First-principles data

r²SCAN on HSE06 geometries gives a nearest-neighbor $\mathrm{H_{i}}$–$\mathrm{Hf_{Al}}$ pair in theta-Al$_2$O$_3$ (charge +1, spin 1/2, on the Al site with 6 O at a mean 1.93 Å, about Cs symmetry) (remark: this charge is never the stable one) a net spin on all the Al atoms of 0.09 electrons, a net spin on all the H atoms of 0.34 electrons, a net spin on all the Hf atoms of 0.18 electrons and a net spin on all the O atoms of 0.38 electrons.
DD-PBE0 on HSE06 geometries gives Co on Al's site in wurtzite AlN (P63mc) (charge 0, spin 2, about Cs symmetry) a net spin on all the Al atoms of 0.10 electrons, a net spin on all the Co atoms of 3.02 electrons and a net spin on all the N atoms of 0.87 electrons.